Calculated properties

| Crystal | System | Method | Remark | Result |
|---|---|---|---|---|
| scission of surface-bound RhCl(CO)2 into surface-bound RhCl(CO) and CO on Rh(111) predosed with Zn to 15.9 atoms/nm² | in-plane cell area 1.01 nm² | optB88-vdW//rev-vdW-DF2 | the same calculation in rev-vdW-DF2 missed its lab check on clean surfaces' barriers; it may split as it lands | activation barrier relative to the adsorbed reactant 0.94 eV |
| CO* elimination from Ir(acac)(CO)2* to Ir(acac)(CO)* on Ir(211) precovered by 2.2 Si per nm² | 1.82 nm² cell, acac: acetylacetonate | optB88-vdW//rev-vdW-DF2 | the same calculation in rev-vdW-DF2 missed its lab check on clean surfaces' barriers | activation barrier relative to the adsorbed reactant 0.09 eV; transition-state level on the energy profile, with the gas-phase reactant as zero -3.22 eV |
| SiHCH3* → CH3* + SiH* on the Mo/Si-terminated tetragonal MoSi2(110) surface | - | rev-vdW-DF2 | this method missed its lab check | activation barrier relative to the adsorbed reactant 1.01 eV |
| the reaction Mo(N(CH3)2)4* → Mo(N(CH3)2)3* + N(CH3)2* on Mo(110) precovered with 14.3 Al per nm² | 1.75 nm² cell | rev-vdW-DF2 | this method missed its lab check on clean surfaces' barriers; the path may rise further; only an estimate, as no saddle converged | activation barrier relative to the adsorbed reactant 0.56 eV; transition-state level on the energy profile, with the gas-phase reactant as zero -0.46 eV |
| reaction NiCp(NO)* → Ni(cyclo[CCHCHCHCH])(NO)* + H* on Al/Ni-terminated NiAl(110) precovered with 10.7 H per nm² | in-plane cell area 0.94 nm² | optB88-vdW//rev-vdW-DF2 | the same calculation in rev-vdW-DF2 missed its lab check on clean surfaces' barriers; the layer rearranges into a higher form than its reference, and a lower one may exist; the barrier may be too high, as the path starts above the reactants' lowest state | activation barrier relative to the adsorbed reactant 2.28 eV |
| reaction HI* → H* + I* on Ru(0001) precovered with 1.3 PhEt per nm² | 1.59 nm² cell, PhEt: ethylbenzene | RPBE//rev-vdW-DF2 | - | activation barrier relative to the adsorbed reactant 0.22 eV; reverse barrier referenced to the products adsorbed separately 2.40 eV |
| the reaction CH3CH(CH3)NCCH3* → CH3C(CH3)NCCH3* + H* on Al/Cu-terminated θ-CuAl2(101) | - | r2SCAN+rVV10//rev-vdW-DF2 | the same calculation in rev-vdW-DF2 missed its lab check | activation barrier relative to the adsorbed reactant 1.49 eV |
| the reaction SiHCl3* → SiCl3* + H* on Ni/Si-terminated NiSi(111) precovered with 1.3 iPr-amd per nm² | 1.54 nm² cell, iPr-amd: N,N'-diisopropylacetamidinate | r2SCAN+rVV10//rev-vdW-DF2 | the same calculation in rev-vdW-DF2 missed its lab check on clean surfaces' barriers; the layer rearranges into a higher form than its reference, and a lower one may exist | activation barrier relative to the adsorbed reactant 0.48 eV; transition-state level on the energy profile, with the gas-phase reactant as zero -0.03 eV |